IrGe₂ (space group Cmce, orthorhombic); DFT-r2SCAN; unscreened plasma energy of free electrons 4.97 eV; least unscreened plasma energy over polarisations 3.13 eV; lowest plasmon 20.35 eV; sunlight absorbed by an opaque piece 45 %; daylight through a 10 nm film 30 %; width of hyperbolic range 0.20 eV